Simulation summary

[HSE06 on r2SCAN+rVV10 geometries] a (101) superlattice of rutile TiO2 and GeO2, 2 and 2 cation planes in turn, stress-free (remark: not checked against measurements): total energy referenced to 0.5 rutile-phase TiO₂ plus 0.5 rutile-phase GeO₂ = 62.6 meV per formula unit